With vdW-DF-cx, we obtain for monoclinic Cu6Ag2PtIr (space group Pm, No. 6) (remark: doubtful: it includes the strain energy of another functional's geometry) an energy of mixing from PtAgCu3 and IrAgCu3 in the R3m structure of 2.948 meV/atom.